DFT results

With DFT-r2SCAN, we obtain for trigonal zirconium nitride (Zr2N) (P-3m1) an absolute value of the nuclear quadrupole coupling constant of nitrogen of 0.148 MHz and a N NQR frequency ν_NQR (highest line) of 0.111 MHz. With DFT-HSE06, we obtain for Fr2AgAuCl6 (I4/mmm) a computed smallest valence-to-conduction band separation at the same k-point of 1.23 eV, a computed electronic band gap E_g with SOC included of 1.19 eV and a computed smallest direct gap including spin–orbit coupling (SOC) of 1.28 eV. With r2SCAN+rVV10, we obtain for TlH2Br3 (C2/c) an average Bader volume per Tl atom of 32.8 Å3, an average Bader volume per H atom of 4.0 Å3 and an average Bader volume per Br atom of 35.0 Å3. With DFT-r2SCAN, we obtain for monoclinic scandium zirconium niobium nitride (Sc2ZrNbN4) (P2/m) an elastic stiffness C44 of 181 GPa, an elastic stiffness C55 of 184 GPa, an elastic stiffness C66 of 170 GPa, an elastic stiffness C15 of -25.3 GPa, an elastic stiffness C25 of 27.7 GPa and an elastic stiffness C35 of -0.2 GPa. With DFT-r2SCAN, we obtain for hexagonal CaRu2Ga3 intermetallic (P6/mmm) a minimum Ru–Ga interatomic distance of 2.56 Å and a minimum Ca–Ru interatomic distance of 3.16 Å. With DFT-r2SCAN, we obtain for BaZn2AlSi (Imm2) an average Bader volume per Ba atom of 25.2 Å3, an average Bader volume per Zn atom of 19.5 Å3, an average Bader volume per Al atom of 14.2 Å3 and an average Bader volume per Si atom of 27.9 Å3. Calculations on tetragonal Zr3NbPd2 intermetallic (P4/mmm) with DFT-r2SCAN yield a N(E_F) of 0.90 per eV per atom. Calculations on rhombohedral Sc2MgPd4Ga intermetallic (R-3m) with DFT-r2SCAN yield a shear modulus of 34.4 GPa, an E of 94.5 GPa, a ν of 0.37, a mass per unit volume of 7.74 g/cc, a bulk modulus (K) of 125 GPa and an elastic anisotropy (universal index) of 1.3. Calculations on monoclinic potassium mercury selenide (K2HgSe2) (C2/m) with r2SCAN+rVV10 shifted to the HSE06 gap yield a computed optical absorption onset relative to E_g of 0.56 eV, a direct-transition absorption onset at α = 10 × 10⁴ cm⁻¹ of 4.12 eV, an α_dir(589 nm) of 0.00 per μm and a limiting efficiency of a 0.5-micrometre-thick solar cell based on the direct absorption spectrum of 2.9 %. With r2SCAN+rVV10 shifted to the HSE06 gap, we obtain for hexagonal barium strontium sulfide (BaSrS2) (P6_3/mmc) a RI (long-wavelength limit) of 2.11, a high-frequency dielectric constant of 4.44, a refractive index at a wavelength of 589 nm of 2.20, a Δn (long-wavelength limit) of 0.038, a birefringence at a wavelength of 589 nm of 0.055 and an Abbe number (ν_d) of 17. With DFT-r2SCAN, we obtain for tetragonal Cu2Au2Bi intermetallic (P4/mbm) a shortest Cu–Cu bond length of 2.63 Å, a minimum Cu–Au interatomic distance of 2.68 Å and a minimum Cu–Bi interatomic distance of 2.95 Å. With DFT-r2SCAN, we obtain for Zr2Rh2Sn (P4/mbm) an ε″ (interband, 3 eV) of 19 and an ε″ (interband, 5 eV) of 12. With DFT-r2SCAN, we obtain for La2RhAl3 (P63/mmc) an average interband ε₂ between 800 and 2500 nm of 33. With DFT-r2SCAN, we obtain for hexagonal cesium neptunium oxide (CsNp3O9) (P6/mmm) a m_e* (∥ ab) of 3.6 m₀ and an effective mass of electrons along the crystallographic c axis of 2.0 m₀. Calculations on orthorhombic Y2Pd5Pt intermetallic (Pbam) with DFT-r2SCAN yield an ε′(633 nm) of 18 and an ε_2 at 633 nm of 14. With DFT-r2SCAN, we obtain for tetragonal lanthanum technetium oxide (La2TcO5) (I4/m) an absolute value of the nuclear quadrupole coupling constant of technetium of 59.9 MHz and a Tc NQR frequency ν_NQR (highest line) of 9.99 MHz. With DFT-r2SCAN, we obtain for CaPdIn (P-62m) a bulk modulus K of 69 GPa. Calculations on Rb3Y3HfS8 (R-3m) with r2SCAN with spin–orbit coupling yield an E_g (r2SCAN+SOC) of 2.29 eV. With DFT-r2SCAN, we obtain for tetragonal YAgAl3 intermetallic (I-4m2) a formation energy per atom of -0.38 eV atom⁻¹. With r2SCAN+U, we obtain for CaCuMg6O8 (P4/mmm) an ε″ (interband, 0.5 eV) of 0.12, an ε″ (interband, 0.75 eV) of 0.98, an ε″ (interband, 1 eV) of 0.93, an ε″ (interband, 1.25 eV) of 0.95, an ε″ (interband, 1.5 eV) of 1.2 and an ε″ (interband, 2 eV) of 0.23. With r2SCAN+rVV10, we obtain for monoclinic lanthanum sulfide (La5S6) (C2/m) a bulk modulus K of 67 GPa. With DFT-r2SCAN, we obtain for trigonal Sr2H3Br (P-3m1) an average Bader volume per Sr atom of 18.6 Å3, an average Bader volume per H atom of 11.5 Å3 and an average Bader volume per Br atom of 37.0 Å3. With DFT-r2SCAN, we obtain for rock-salt GdN a Gd 5d contribution to N(E_F) in states per eV per Gd atom of 0.016, a Gd 4f contribution to N(E_F) in states per eV per Gd atom of 0.003 and a N 2p contribution to N(E_F) in states per eV per N atom of 0.038. With DFT-r2SCAN, we obtain for the 193Ir Mössbauer effect in orthorhombic NbRhIr4 intermetallic (Cmmm) a mean isomer shift δ with respect to metallic iridium of 0.43 mm/s. With DFT-r2SCAN, we obtain for tetragonal MgMo2Ir3 intermetallic (P4/mmm) an average interband ε₂ between 800 and 2500 nm of 37. With DFT-r2SCAN, we obtain for double perovskite Sr2DySbO6 an electron effective mass m_e* along the b direction of 0.42 m₀ and an electron effective mass perpendicular to that direction of 0.44 m₀. With r2SCAN+U+rVV10, we obtain for Cu2ICl3 (Pm) a mean Bader charge on copper atoms of 0.86 e, a mean Bader charge on iodine atoms of -0.13 e and a mean Bader charge on chlorine atoms of -0.53 e. Calculations on rhombohedral Y8Sb3Te4S (R-3m) with r2SCAN+rVV10 yield a N(E_F) of 0.36 per eV per atom. Calculations on hexagonal calcium gallium phosphide (CaGa2P2) (P6_3/mmc) with DFT-r2SCAN yield a m_e* (∥ ab) of 0.26 m₀ and an effective mass of electrons along the crystallographic c axis of 1.5 m₀. With DFT-r2SCAN, we obtain for rhombohedral LaScAu4Zn2 intermetallic (R-3m) a formation energy per atom of -0.65 eV atom⁻¹. Calculations on tetragonal MgMoNi14 intermetallic (P4/mmm) with DFT-r2SCAN yield a N(E_F) of 0.94 per eV per atom. With r2SCAN+rVV10, we obtain for trigonal potassium zinc plutonium chloride (KZnPuCl6) (P-31c) an abs(m_spin) on Pu (SOC) of 4.55 Bohr magnetons and a net μ_spin (SOC) of 4.86 μB per formula unit.